α-quartz SiO2(0001) with a geminal silanol surface concentration of 9.7 × 10¹⁴ cm⁻², N atom (in C8H26N4Sn; bonded to 2 C and Sn; one of 2 alike) of reacted Sn(NMe2)4 (turned into C8H26N4Sn (with H2 from the slab, on O)), areal coverage of 0.70 per square nanometer by r²SCAN+rVV10 (remark: other products may be lower) => minimum bond distance r_min(N–C) 1.44 Å, longest N–C bond length 1.45 Å, length of the N–Sn bond 2.01 Å, Δz above the uppermost heavy atom of the adsorbate-free surface 3.0 Å